Computed values

## fluorinated anatase TiO2(001), with 4.7 terminal F per nm², etch step *TiF + *O + HF(g) + H2O(g) → *TiF-F + *O-H + H2O(g) (HF splitting its H-F bond over TiF and O, with H2O as the proton's relay), A = 1.28 nm² per surface cell
rev-vdW-DF2//r2SCAN+rVV10 results
remark: not checked against measurements; a barrierless path may exist; a higher saddle may lie on the way; the saddle covers only a later part of the step; the saddle covers only part of the step
reverse barrier (from the adsorbed products): 0.35 eV

## NH2/NH-terminated β-Si3N4(0001) (6.0 NH2 nm⁻², 6.0 NH nm⁻²), reaction N-H* + SiH3(NiPr2) → N-SiH3* + HNiPr2 (first ligand exchange), lateral cell area of 1.50 nm²
r2SCAN+rVV10 results
remark: this method missed its lab check on barriers
activation barrier (from the adsorbed state): 1.37 eV
transition-state energy (relative to the separated reactants): 0.84 eV
reverse barrier (from the adsorbed products): 1.53 eV
overall barrier (largest rise from any state to a later one, desorption included): 1.37 eV

## Mo_Al in IrAl(110) (top surface layer, Al/Ir-terminated)
BEEF-vdW on rescaled rev-vdW-DF2 geometries results
remark: the same calculation in rev-vdW-DF2 missed its lab check on pure metals
substitution energy (Mo taken from solid Mo, Al returned to solid Al): 2.36 eV
segregation energy (from the like site 4.4 Å deep, negative if this site is favored): -1.06 eV

## 4H-CSi [#186], vacant Si site, 4H polytype, charge -4, on the Si site with 4 C at 1.88 to 1.89 Å, atom: Si with 4 C at 1.77 to 1.92 Å, 3.0 Å from the defect
DFT (r2SCAN) results
Bader charge of Si (ground state): 2.73 e
change in the Bader charge of Si (from the perfect crystal): 0.00 e

## reduced-density amorphous InGaZnO4 (ρ = 5.24 g cm⁻³), Ga atom (bonded to 4 O; 3.92 Å from the defect) at an O vacancy holding one H (charge +1; as H on metal; the missing O was bonded to 2 In and 2 Zn; nearest metals In at 2.0 Å, Zn at 2.2 Å, In at 2.2 Å, Zn at 2.3 Å and Ga at 3.4 Å)
DFT (r2SCAN) results
remark: such values missed their lab check; a learned potential made the glass
quadrupole coupling C_Q of ⁷¹Ga: 19.0 MHz
field-gradient asymmetry η: 0.70

## OZn, interstitial O, lowest-energy configuration for each charge state
HSEsol results
remark: not checked against measurements
relaxation volume (charge 0): 10.6 Å³
slope of the formation energy with tensile biaxial strain in the (001) plane (charge 0): -125 meV/%
slope of the formation energy with tensile strain under uniaxial stress along [100] (charge 0, minimum over orientations): -46 meV/%
slope of the formation energy with tensile strain under uniaxial stress along [100] (charge 0, maximum over orientations): -12 meV/%

## AlMe3 adsorbed on amorphous Al2O3 with 7.2 F per nm², coverage 0.90 × 10¹⁴ cm⁻², molecular state
r2SCAN+rVV10 results
remark: partly dissociated, with a bond stretched by over 18%; one small patch, and a learned potential made the glass; the surface is metastable, as it has a lower form; at best metastable, as a reacted form is lower in r2SCAN+rVV10; a bond of the surface opens
shortest bond from adsorbate C to surface Al: 2.01 Å
shortest bond from adsorbate Al to surface F: 1.81 Å
largest change in Al-C bond length on adsorption: 0.423 Å

## N on O's site in amorphous In-Ga-Zn oxide (In:Ga:Zn = 1:1:4), at an O site originally bonded to Ga at 1.82 Å, Zn at 1.90 Å, Zn at 1.94 Å
DD-PBE0 results
remark: a learned potential made the glass; not checked against measurements, and a related check on crystals missed; a single hole may be bound too weakly; one site in one model
effective correlation energy U: 0.41 eV

## single Ni atom on freestanding monolayer 1H-WS2 with one W and its six coordinating S atoms removed
RPBE on r2SCAN+rVV10 geometries results
remark: the same calculation in r2SCAN+rVV10 missed its lab check; the empty opening is metastable
binding energy (at its deepest site, against the free atom, positive if bound): 5.33 eV
energy relative to an adatom on the pristine sheet (at its deepest site): -2.96 eV

## O2Si [#152], alpha-quartz form, [2-1-10] tensile test, cell otherwise relaxed
DFT (r2SCAN) results
transverse strain (along [01-10], at 15% tensile strain): -0.6 %
transverse strain (along [01-10], at 17.5% tensile strain): -0.7 %
transverse strain (along [01-10], at 20% tensile strain): -0.7 %
transverse strain (along [01-10], at 22.5% tensile strain): -0.7 %
transverse strain (along [01-10], at 25% tensile strain): -0.8 %
transverse strain (along [01-10], at 27.5% tensile strain): -0.8 %

## the gas-phase dissociative ionization e⁻ + EtCHO → CH2CH2CHO + H⁺ + 2 e⁻, parent molecule: propanal
ωB97M-V//ωB97X-D3(BJ) results
thermochemical threshold energy at 0 K: 17.76 eV

## aqueous cleavage of the Si-Cl bond of Si(OSiH3)3-Cl (a cluster model of SiO2 with leftover Cl) by F⁻, extra explicit waters: 3, etchant: 1 M, mechanism: associative
B3LYP-D4/C-PCM results
remark: this method missed its lab check; rough, as its top isn't a saddle
Gibbs energy rise at 25 °C (between the two points that set ωB97M-V's barrier): 40.6 kJ/mol

## amorphous Ga-Zn mixed oxide with a molar Ga-to-Zn ratio of 1:5, Zn atom (neighbours O at 1.90, 1.95 and 2.00 Å; nearest metal Zn at 2.85 Å; 2.21 Å from the defect) at an O vacancy (charge +1; the missing O was bonded to 2 Ga and 1 Zn; nearest metals Ga at 1.6 Å, Ga at 1.9 Å, Zn at 2.2 Å, Zn at 3.0 Å and Zn at 3.4 Å)
DFT (r2SCAN) results
remark: a learned potential made the glass; the structure isn't a minimum in HSE06; this form is never the stable one in HSE06
net s spin on the atom (in its PAW sphere): -0.001 electrons
net p spin on the atom (in its PAW sphere): 0.004 electrons
net d spin on the atom (in its PAW sphere): 0.008 electrons

## a-Al2O3/1L-MoS2 heterostructure, O atom (bonded to 3 Al at 1.76 to 1.84 Å; 1.9 Å into the amorphous Al2O3 from the interface) in a stack
HSE06 on HSE06+D3(BJ) geometries results
remark: one small model of the interface
intrinsic-atomic-orbital (IAO) charge of O (ground state): -0.91 e

## W(110), with half a layer of O in threefold hollows (2×1), etch step *W + *OH + HCl(g) → *W-Cl + H2O(g) (HCl turning OH into H2O; once the site has reacted with 1 HCl), 1.13 nm² cell
r2SCAN+rVV10 results
zero-point correction to the activation barrier (from the adsorbed state): 0.00 eV
zero-point correction to the transition-state energy (relative to the separated reactants): 0.05 eV
zero-point correction to the adsorption energy before reaction: 0.05 eV
zero-point correction to the reaction energy (from the separated reactants to the separated products): 0.05 eV

## amorphous oxide with a metal composition of In:Ga:Zn = 10:1:1, O atom (bonded to 4 In; 2.90 Å from the defect) at interstitial H (charge -1; as a hydroxyl; nearest metals In at 2.5 Å, In at 2.8 Å, In at 2.8 Å, Ga at 2.8 Å and Zn at 2.9 Å)
DFT (r2SCAN) results
remark: not checked against measurements; a learned potential made the glass; it may ionize in a larger cell; metals trap two of the electrons, and in HSE06 such forms are almost never as stable as charge +1; includes a lasting rearrangement of the glass; without the cell's charged background, about 0.2 eV higher per unit of positive charge; with the core hole its sign may differ
initial-state O 1s binding-energy shift (relative to its element's mean in the defect-free film): -0.28 eV
initial-state O 1s binding-energy shift (relative to the same atom without the defect): -0.27 eV

## reaction of adsorbed Al(CH3)2Cl with adsorbed TiCl4 to give adsorbed Al(CH3)2Cl2 and adsorbed TiCl3 on Al-terminated γ-TiAl(110)
RPBE//rev-vdW-DF2 results
remark: this method puts whole depositions too far uphill; may include the slab's own magnetism
reaction energy (each species adsorbed separately): 0.11 eV

## (CH3)3CN-covered Si-terminated tetragonal WSi2(112), lateral cell area: 1.66 nm²
r2SCAN+rVV10//rev-vdW-DF2 results
remark: not checked against measurements; the surface itself rearranges; a forced packing, past saturation
mean formation energy per adsorbate (4.8 per nm², against CH4(g), NH3(g) and H2(g)): 3.48 eV

## O-doped Σ3 (111)[1-10] coherent twin grain boundary of fcc Rh, interstitial, 3.2 solute atoms/nm²
LAK + Landauer transport results
remark: the same calculation in r2SCAN missed its lab check on pure metals' clean boundaries; the solute hardly binds there; the solute's site lies off the boundary plane; may not be converged
specific resistance added to the clean boundary's: 0.226 fΩ m²
specific resistance: 0.293 fΩ m²
mean electron reflection probability: 39.6 %
Landauer conductance per area: 1.351 ×10¹⁵ S/m²

## gaseous Al(OMe)3, name: trimethoxoaluminium
ωB97M-V//ωB97X-D3(BJ) results
change in the cation's energy on relaxing from the neutral's geometry (the cation is rearranged): -1.28 eV

## a bilayer of MoSSe (Se-Mo-S from the bottom) on MoSe2 in AbA AbA stacking, sites lettered from the bottom, anions in capitals, strained to a common lattice
r2SCAN+rVV10 results
remark: not checked against measurements
energy relative to AbA BcB stacking: 67.50 meV per unit cell
interlayer spacing between the facing atomic planes: 3.874 Å
electrostatic potential step (vacuum above minus below): -724.8 mV

## Cu [#225], randomly distributed O interstitials, defect-to-lattice-site ratio 2.9:100
r2SCAN on PBEsol geometries results
rough share of the projected density of states at the Fermi level (on Cu): 98 %
rough share of the projected density of states at the Fermi level (on O): 2 %

## vacant O site with NH introduced, near the interface of amorphous HfO2 on amorphous In2O3, 1.0 Å from interface 1 on the amorphous HfO2 side
hybrid DFT (HSE06) results
remark: one site in one model; shallow levels aren't counted; the passivant doesn't stay bonded at the defect; its depth differs with its charge
stable charge with the Fermi level at the VBM of amorphous In2O3: 4 e
stable charge with the Fermi level at the CBM of amorphous In2O3: 0.00 e

## gaseous Ta(NtBu)(NMe2)3, name: (tert-butylimido)tris(dimethylamido)tantalum
ωB97M-V//ωB97X-D3(BJ) results
change in the cation's energy on relaxing from the neutral's geometry: -0.32 eV

## gas-phase reaction Hf(CH3O)(MeCp)2(CH3) + cyclo[NHSiH2NHSiH2] → Hf(cyclo[NSiH2NHSiH2])(CH3O)(MeCp)(CH3) + MeCpH, second reactant: a molecular model of a silazane ring of two Si; surface modeled: silicon nitride; MeCpH: 1-methylcyclopentadiene
transition-state theory with Eckart tunneling on r2SCAN-D4//ωB97X-D3(BJ) results
remark: not checked against measurements; a structure keeps a stray imaginary mode
log10 of the rate constant in cm³ molecule⁻¹ s⁻¹ (100 °C, high-pressure limit): -28.2
log10 of the rate constant in cm³ molecule⁻¹ s⁻¹ (200 °C, high-pressure limit): -25.7
log10 of the rate constant in cm³ molecule⁻¹ s⁻¹ (300 °C, high-pressure limit): -23.9
log10 of the rate constant in cm³ molecule⁻¹ s⁻¹ (400 °C, high-pressure limit): -22.7

## gas-phase reaction CH3CCH → CH2CCH + H
optB88-vdW//PBE0-D3(BJ) results
reaction enthalpy at 298 K: 363.4 kJ/mol

## amorphous Ga-Zn mixed oxide with a molar Ga-to-Zn ratio of 5:1, Ga atom (neighbours O at 1.84, 1.86, 1.86 and 1.86 Å; nearest metal Ga at 2.75 Å; 4.21 Å from the defect) at an O vacancy holding one H (charge 0; as H on metal; the missing O was bonded to 3 Ga; nearest metals Ga at 1.6 Å, Ga at 1.7 Å, Ga at 1.9 Å, Zn at 3.2 Å and Ga at 3.3 Å)
DFT (r2SCAN) results
remark: not checked against measurements; a learned potential made the glass; this method's Ga and In couplings were 30 to 70% too small in two measured radicals; the isotropic part lacks core polarization; this form is never the stable one in HSE06
isotropic ⁶⁹Ga hyperfine coupling: 71.6 MHz
principal ⁶⁹Ga hyperfine value (smallest in size): 69.3 MHz
principal ⁶⁹Ga hyperfine value (middle in size): 69.5 MHz
principal ⁶⁹Ga hyperfine value (largest in size): 75.8 MHz

## carbon at the coincidence-lattice interface between the (0001) face of Ru and the (001) face of TiN, solute coverage 1 atom per 1.01 nm², 16:11 coincidence cell, 4.3° rotation, TiN strained 3.1% and -0.2%
DFT (PBEsol) results
remark: the same calculation in r2SCAN missed its lab check; an idealized interface, with no sites tried inside the TiN
Rice-Wang change in the work of separation per solute atom (negative if embrittling) (solute on the Ru fracture surface): -0.66 eV

## clean platinum (111) surface, reaction HfCl4 → HfCl3* + Cl* at a full inhibitor layer of butanethiol (bound by BuSH → C4H9S* + ½ H2; 5.4 per nm²), less one molecule per cell,, cell footprint 1.67 nm², gas pressure set to 10 Pa
transition-state theory on rev-vdW-DF2//r2SCAN+rVV10 results
remark: not checked against measurements; from a constrained structure, not a true saddle; the inhibitors move aside, over an unknown barrier; the product can fall back, so it assumes a further step that takes 1 s; the top may be a constrained point on the way into the layer; with estimated vibrations
log10 of the net rate per site in s⁻¹, ignoring competing reactions (150 °C): -6.2
log10 of the net rate per site in s⁻¹, ignoring competing reactions (250 °C): -7.4
log10 of the net rate per site in s⁻¹, ignoring competing reactions (350 °C): -8.1

## amorphous In-Ga-Zn oxide (In:Ga:Zn = 2:1:1), O atom (bonded to 3 In and 1 Zn; to 2 In and 1 Zn without the defect; 3.32 Å from the defect) at an O vacancy (charge +2; the missing O was bonded to 3 In and 1 Zn; nearest metals In at 2.1 Å, In at 2.4 Å, Zn at 2.5 Å, In at 2.8 Å and Zn at 3.1 Å)
HSE06 on r2SCAN geometries results
remark: such values missed their lab check; a learned potential made the glass; includes a lasting rearrangement of the glass
quadrupole coupling C_Q of ¹⁷O: 4.10 MHz

## AlN(10-10) surface terminated by one NH2 per top-layer Al and one H per top-layer N, reaction N-H* + N-AlMeCl* → (N)2AlCl* + CH4 (later ligand exchange; following N-H* + AlMe2Cl → N-AlMeCl* + CH4; the grafted Al is bonded to one N and one NH2 of the surface), lateral cell area of 0.93 nm²
transition-state theory on HSE06-D3(BJ)//r2SCAN+rVV10 results
remark: r2SCAN+rVV10 missed its lab check on barriers; may be largely strain
log10 of the rate constant of crossing the barrier in s⁻¹ (100 °C): -8.8
log10 of the rate constant of crossing the barrier in s⁻¹ (200 °C): -4.2
log10 of the rate constant of crossing the barrier in s⁻¹ (300 °C): -1.2
log10 of the rate constant of crossing the barrier in s⁻¹ (400 °C): 0.9

## ilmenite-type NdInO3, stress-free
DFT (LDA) results
remark: not checked against measurements; the ilmenite-type cell's phonons weren't tested
energy relative to the perovskite phase: 447.8 meV per formula unit